First-principles data

DFT-HSE06 gives a Si atom (bonded to 3 O at 1.66 to 1.71 Å and 1 Hf at 3.08 Å; 1.3 Å from the defect's centre; 0.7 Å into the amorphous SiO2 from the interface) at an O vacancy (charge 0; 0.6 Å into the amorphous SiO2 from the interface) in a stack of m-HfO2(001) on a-SiO2 (remark: one small model of the interface) a silicon partial atomic charge (IAO scheme, ground state) of 0.97 e.
RPBE gives C on B's site next to a vacancy of N in h-BN (P63/mmc) (at the measured lattice, charge 0, Cs symmetry, atom: the defect's C, with 2 N as neighbours) an Einstein wavenumber ν̃_E in the stiffest direction with the remaining atoms held fixed of 969 cm⁻¹.
DFT-r2SCAN gives a freestanding 3 nm (010) film of orthorhombic NiSi (nickel monosilicide) (Pnma, #62) (slab of 18 atomic layers, ordered H adlayer (3.5 atoms/nm²) on the top surface, 300 K, transport along [100], projected onto atomic spheres) a fraction of the ballistic conductance carried by layer 12 from the top (Ni/Si) of 5.7 %, a fraction of the ballistic conductance carried by layer 13 from the top (Ni/Si) of 5.6 %, a fraction of the ballistic conductance carried by layer 14 from the top (Ni/Si) of 5.4 %, a fraction of the ballistic conductance carried by layer 15 from the top (Ni/Si) of 5.3 %, a fraction of the ballistic conductance carried by layer 16 from the top (Ni/Si) of 5.3 % and a fraction of the ballistic conductance carried by layer 17 from the top (Ni/Si) of 5.6 %.
r²SCAN+rVV10 predicts that an unsupported (0001) nanosheet of 10 cation layers taken from the wurtzite polymorph of ZnO (P6_3mc) (2×2 lateral supercell (A = 36 Å²), F⁻ anions added on the positive polar face and H⁺ cations on the negative one, 2 per face) (remark: not checked against measurements) has an ECoN in cation layer 7 (numbered from the positive face of the polarization) of 4.0, an ECoN in cation layer 8 (numbered from the positive face of the polarization) of 4.0, an ECoN in cation layer 9 (numbered from the positive face of the polarization) of 4.0 and an ECoN in cation layer 10 (numbered from the positive face of the polarization) of 3.8.
DFT-r2SCAN predicts that an extra Zr atom in hydrogenated amorphous silicon carbonitride (SiCN:H) with 39% H (charge +3, Fermi level at mid-gap, mean over cells' lowest sites) (remark: not checked against measurements; the glass is a bond-switching model; the glass settled further in some cells) has an insertion energy relative to bulk Zr of 4.65 eV and an E_sol vs. isolated Zr atom of -1.02 eV.
PBEsol on HSE06 geometries predicts that a Nb_{Mg} center in MgO (magnesium oxide) (charge +2, spin 1/2, about D4h symmetry, nucleus: Mg with 6 O at 2.05 to 2.15 Å, 3.04 Å from the atom with the most spin, mean of 4 alike) has an e²qQ/h for ²⁵Mg of -1.55 MHz and a N↑ − N↓ in the atom's Voronoi cell of 0.005 electrons.
rev-vdW-DF2//r²SCAN+rVV10 gives the reaction Sn* + 4 F* + 3 NH3(g) → Sn vacancy + SnF(NH2)3(g) + 3 HF(g) at a top Sn atom (originally bonded to 6 F) on (001) SnF4 surface (simulation cell with a 1.65 nm² cross-section parallel to the surface) (remark: r2SCAN+rVV10 missed its lab check on which materials etch) an energy change of the overall reaction per etched atom of 4.59 eV.
PBEsol ΔSCF on r²SCAN+rVV10 geometries gives a C atom (bonded to H and 2 C, and to Co of the surface; C-C 1.43 to 1.44 Å, C-surface Co 2.02 Å; one of 2 alike) of intact adsorbed PhSH on clean Co(0001) (coverage 1.19 × 10¹⁴ cm⁻²) (remark: its lab check passed, but had no case like this; at best metastable, as a reacted form is lower) a C 1s BE (vs. E_F, one-point calibration to experiment) of 284.44 eV.
DFT (LDA) gives Sr-doped monoclinic Hf0.5Zr0.5O2 (P21/c) with Sr on 3.12% of cation sites and charge-compensating vacancies on 1.56% of O sites (in-plane lattice fixed to the polar phase's (001) plane at -2% biaxial strain, most stable orientation of this phase, one Zr16Hf15SrO63 special quasirandom structure) (remark: not checked against measurements) a relative energy (polar Pca2_1 film = 0) of -17.2 meV per formula unit.
PBE0-D3(BJ) on r²SCAN+rVV10 geometries gives one Xe atom in amorphous TiSi2O6 (at one cell's lowest site, centred 3.24 Å from the nearest atom of the undisturbed glass, closest contact Xe to O 3.39 Å) (remark: not checked against measurements; a learned potential made the glass; bonds of the glass change) a solution energy (relative to the free gas, negative if bound) of -0.23 eV.
ωB97M-V without VV10//ωB97X-D3(BJ) gives gaseous Ge(hmds)(OH) (name: (bis(trimethylsilyl)amido)(hydroxo)germanium) (remark: not checked against measurements) a mean static electronic polarizability ⟨α⟩ of 24.4 Å^3.
PBEsol ΔSCF on r²SCAN geometries predicts that the (V_{Al} + H_{i}) complex in rhombohedral perovskite lanthanum aluminate (charge -2, atom: O with 1 H at 0.98 Å, 1 Al at 1.93 Å and 4 La at 2.48 to 2.88 Å, 1.0 Å from the defect) (remark: such values missed their lab check) has an O 1s core-level shift relative to the perfect crystal of 1.26 eV.
LAK on r²SCAN geometries gives an O atom (bonded to 3 In and 1 Zn; 3.58 Å from the defect) at interstitial H (charge +1; as a hydroxyl; nearest metals Zn at 2.4 Å, In at 2.6 Å, In at 2.7 Å, In at 2.8 Å and Zn at 2.8 Å) in amorphous In-Zn oxide (In:Zn = 5:1) (remark: such values missed their lab check; a learned potential made the glass) a ¹⁷O C_Q of 0.90 MHz.
r²SCAN+rVV10 gives tetragonal (P42/nmc) HfO2 co-doped with La on 12.5% and Si on 6.25% of the cation sites, with compensating vacancies on 3.12% of the O sites (zero stress, one Hf26La4Si2O62 special quasirandom structure (SQS)) (remark: the tetragonal cell is distorted, and is tetragonal only on average) a Bader charge of La (average) of 2.15 e, a Bader charge of Hf (average) of 2.73 e, a Bader charge of Si (average) of 3.31 e and a Bader charge of O (average) of -1.39 e.
r²SCAN+rVV10 predicts that the band of the symmetric N-H stretch of NH2 bonded to Hf (one mode per cell) at the reacting site before the step N-Hf(NH2)(NMe2)2* + NH3 → N-Hf(NH2)2(NMe2)* + HNMe2 (earlier: Hf(NMe2)4 binds at N-H and loses NMe2 as HNMe2, then NH3 replaces the grafted group's NMe2 with NH2, releasing HNMe2) on β-phase Si3N4 (0001) surface with areal densities of 6.0 NH2/nm² and 6.0 NH/nm² (cell covering 1.5 square nanometres) (remark: not checked against measurements) has an I_IR per cell (E ⊥ surface) of 1.3 km/mol.
PBE0-D3(BJ)//ωB97X-D3(BJ) predicts that the product complex of the gas-phase ligand exchange SiH2I2 + Al(N(CH3)2)3 → SiH2IN(CH3)2 + Al(N(CH3)2)2I (singlet) (remark: not checked against measurements) has a H(298 K) − ΣH(free reactants, 298 K) of -183.1 kJ mol⁻¹.
rev-vdW-DF2 predicts that an ordered monolayer of the thiol C12H10S (R-SH → RS* + ½ H2, R = biphenyl-4-yl) on clean Rh(111) (4.6 molecules/nm², 2 per cell) (remark: this kind of calculation missed its lab check) has a monolayer thickness (top atom of the uncoated surface to top atom of the molecules, excluding H) of 10.3 angstrom.
DFT-r2SCAN gives a Zn atom (bonded to 5 O at 1.94 to 2.22 Å) in a-InGaZnO (In:Ga:Zn = 1:3:6) (quenched, defect-free, sample ID 7) (remark: such values missed their lab check; a learned potential made the glass) a zinc-67 quadrupolar coupling C_Q of -16.4 MHz and an electric-field-gradient (EFG) asymmetry η of 0.59.
DFT-PBEsol predicts that diffusion of the pair of substitutional Mg and a vacancy on Al sites along the Σ5 (310)[001] symmetric tilt grain boundary in θ-CuAl2 (remark: not checked against measurements) has a segregation energy of the defect from the CuAl2 lattice interior (negative = trapped at the boundary) of -0.76 eV.
DFT-r2SCAN gives osmium diffusing by the vacancy mechanism in cubic W (tungsten) (Im-3m, #229) (on the W sublattice, in a pair with one W vacancy) (remark: this method missed its lab check on differences between solutes) an activation energy for diffusion including vacancy formation, thermal equilibrium vacancies of 4.85 eV and an activation energy for diffusion with a frozen-in vacancy concentration of 1.24 eV.
transition-state theory on r²SCAN on r²SCAN+rVV10 geometries predicts that one H2O molecule in amorphous Y2Si2O7 (remark: not checked against measurements; a learned potential made the glass; may hold only below about 10^-6 Pa; for the intact gas, which may also react with the glass; uncertain by an order of magnitude or more; a real film may be far more permeable; in some cells the gas reacts beyond the saddle, or a lower path may be missing, or what the saddle joins is unconfirmed, or the barrier is only a lower bound for its path, or one of the path's saddles is unconfirmed, so the barrier may be too low, or the top is approximate, as no saddle converged) has a median log10 gas permeability over 5 cells (mol·m⁻¹·s⁻¹·Pa⁻¹, dilute limit, 25 °C) of -42.4.
PBEsol (partly with r²SCAN force constants) + T-matrix gives a Mg_{Ge} center in Ge (germanium) (charge state -2) (remark: not checked against measurements; the host's gap nearly or wholly closes in this functional; sensitive to a small gap between the defect's levels) a f_res,min from the phonon scattering phase shifts, sharp or broad resonance of 1.7 THz.
PW6B95-D3(BJ)//ωB97X-D3(BJ) gives the reactant complex of the gas-phase abstraction Ga(C2H5)3 + Cl → Ga(CH3CH)(C2H5)2 + HCl (doublet) (remark: not checked against measurements) a H(298 K) − ΣH(free reactants, 298 K) of -214.6 kJ mol⁻¹.
harmonic transition-state theory on RPBE//rev-vdW-DF2 gives the reaction SiH3Cl* → SiH3* + Cl* on Si-terminated IrSi(011) (axes b < a < c) precovered with 7.6 Si per nm² (1.57 nm² cell) a log10 of the fraction of gas-phase collisions with the surface that lead to reaction at 300 °C of -11.4.